Calculated properties

We ran rVV10 on C7H5As (Pc) and found that its hole effective mass (harmonic mean over directions) is 1.527 m0, its arithmetic mean of the Voigt and Reuss shear moduli is 3.13 GPa, its Hill-averaged Young's modulus is 8.42 GPa and its Poisson's ratio (Hill) is 0.346.